Simulation summary

FePdSb4 (space group P21/c), (010) surface, 9.5 Å film by TM (remark: doubtful: it includes the strain energy of another functional's geometry) => γ_surf 0.7 J/m^2
BaAlSiF (space group No. 129), (100) face, 8.4 Å film by DFT (r2SCAN) => γ_surf 0.8 J/m^2
Au-Ag-Sn compound AuAgSn2 (space group No. 11), (001) face, 14.1 Å film by PET-MAD-S 1.6 (machine-learned potential) => γ_surf 0.5 J/m^2
Cs2CdGeTe4 (space group I-42m), (100) surface, 9.0 Å film by HISS+SOC (remark: doubtful: it includes the strain energy of another functional's geometry) => γ_surf 0.2 J/m^2
Ta-Rh-Al compound TaRh2Al (space group No. 123), (110) face, 10.2 Å film by DFT-PBEsol => γ_surf 2.6 J/m^2
Lu-Cu-In compound LuCuIn (space group No. 189), (10-10) face, 18.9 Å film by r²SCAN+D3(BJ)-ATM => γ_surf 1.7 J/m^2
Sr-Pt-Au-Al compound SrPtAuAl5 (space group No. 44), (100) face, 8.2 Å film by vdW-DF2 (remark: doubtful: it includes the strain energy of another functional's geometry) => γ_surf 0.9 J/m^2
Pt-Pd compound Pt2Pd5 (space group No. 12), (001) face, 18.2 Å film by DFT (r2SCAN) => γ_surf 1.8 J/m^2
β-RbCrCl3, (100) face, 18.0 Å film by hybrid DFT (HSE06) (remark: not the ground state) => γ_surf 0.1 J/m^2
Hg3S2Se (space group Cc), (010) surface, 12.7 Å film by rMS-RPBEl (remark: doubtful: it includes the strain energy of another functional's geometry) => γ_surf 0.0 J/m^2
Y-Zr-Zn compound YZr2Zn (space group No. 99), (110) face, 9.3 Å film by BEEF-vdW (remark: doubtful: it includes the strain energy of another functional's geometry) => γ_surf 1.3 J/m^2
Zr2N2O (space group No. 12), (001) face, 13.4 Å film by SevenNet-0 (machine-learned potential) => γ_surf 1.6 J/m^2